DFT results

Zr3Ti3FeSe2 (space group P31m) | PET-OMat-S (machine-learned potential) | ΔEf -0.62 eV atom⁻¹
rhombohedral I2RbTl (space group R-3m, rhombohedral) | r2SCAN | ΔEf -1.36 eV atom⁻¹
monoclinic CaO4W (space group P2/c, monoclinic) | PBEsol | ΔEf -2.68 eV atom⁻¹ [experiment: CaO4W (I41/a): formation enthalpy -387 kcal/mol (298 K)]
IrPtNi2Al4 (space group I4mm) | PBEsol | ΔEf -0.79 eV atom⁻¹
monoclinic GeSn5V3 (space group C2, monoclinic) | r2SCAN | ΔEf 0.15 eV atom⁻¹
Mn2IrO4 (space group Cmmm) | HSE06 (remark: doubtful: it includes the strain energy of another functional's geometry) | ΔEf -1.33 eV atom⁻¹
orthorhombic Fe3Ni4 (space group Immm, orthorhombic) | r2SCAN | ΔEf -0.09 eV atom⁻¹
Rb2NbBr2I4 (space group C2/m) | PET-MAD-S 1.6 (machine-learned potential) | ΔEf -1.38 eV atom⁻¹
orthorhombic Hf2N2Se (space group Immm, orthorhombic) | SevenNet-l3i5 (machine-learned potential) | ΔEf -1.67 eV atom⁻¹
tetragonal Ta5Te2 (space group I4/mmm, tetragonal), 2D sheet, 1 layer | rVV10 | ΔEf -0.06 eV atom⁻¹
orthorhombic ordered Cd0.75Hg0.25Te (space group Amm2, orthorhombic) | PBEsol | ΔEf -0.27 eV atom⁻¹
trigonal Co3FeNi8 (space group P-31m, trigonal) | MACE-MPA-0 (machine-learned potential) | ΔEf -0.01 eV atom⁻¹
Ni2SeS3 (space group P-3m1) | optB88-vdW (remark: doubtful: it includes the strain energy of another functional's geometry) | ΔEf -0.38 eV atom⁻¹
Mg3YSc3 (space group P63/m) | HSE06 (remark: doubtful: it includes the strain energy of another functional's geometry) | ΔEf 0.00 eV atom⁻¹
orthorhombic H2Li2OS (space group Pmn21, orthorhombic) | PBEsol+D3(BJ) (remark: doubtful: it includes the strain energy of another functional's geometry) | ΔEf -1.23 eV atom⁻¹
LaAg4Sn (space group F-43m) | PET-MAD-S 1.6 (machine-learned potential) | ΔEf -0.27 eV atom⁻¹
monoclinic ordered Si0.5Ge0.5 (space group Cm, monoclinic) | r2SCAN | ΔEf 0.01 eV atom⁻¹
hexagonal CrGeTa (space group P-62m, hexagonal) | HSE06 (remark: doubtful: it includes the strain energy of another functional's geometry) | ΔEf 0.02 eV atom⁻¹
rhombohedral GaLa3YZn3 (space group R3m, rhombohedral) | r2SCAN | ΔEf -0.41 eV atom⁻¹
tetragonal Mg4NbPd5 (space group P4/mmm, tetragonal) | PET-MAD-S 1.6 (machine-learned potential) | ΔEf -0.63 eV atom⁻¹
tetragonal AlCaIr2Nb (space group I-4m2, tetragonal) | PBEsol | ΔEf -0.58 eV atom⁻¹
sulvanite Cu3VS4 (space group P-43m) | r2SCAN | ΔEf -0.73 eV atom⁻¹
monoclinic AsCsF4 (space group C2, monoclinic) | HSE06 | ΔEf -2.50 eV atom⁻¹
orthorhombic Ag3Al2Au8 (space group Cmmm, orthorhombic) | LDA (remark: doubtful: it includes the strain energy of another functional's geometry) | ΔEf -0.06 eV atom⁻¹
scheelite-type CsTcO4 (space group I41/a) | HSE06 | ΔEf -1.75 eV atom⁻¹
rhombohedral N2Zr3 (space group R3m, rhombohedral) | r2SCAN | ΔEf -1.52 eV atom⁻¹
TaNb2Ge6 (space group C222) | WC | ΔEf -0.40 eV atom⁻¹
Cu4CoSi2S7 (space group C2) | LDA (remark: not the ground state; doubtful: it includes the strain energy of another functional's geometry) | ΔEf -0.52 eV atom⁻¹
tetragonal Ge2TaTi2 (space group P4/mbm, tetragonal) | PBEsol | ΔEf -0.68 eV atom⁻¹
monoclinic LiMg3Rh4Zn4 (space group Cm, monoclinic) | r²SCAN+SOC (remark: doubtful: it includes the strain energy of another functional's geometry) | ΔEf -0.39 eV atom⁻¹
Ru2CuO6 (space group P42/mnm) | HSE06 (remark: doubtful: it includes the strain energy of another functional's geometry) | ΔEf -0.65 eV atom⁻¹
monoclinic Br3ClFrK2Rb (space group Pm, monoclinic) | PET-MAD-S 1.6 (machine-learned potential) | ΔEf -2.08 eV atom⁻¹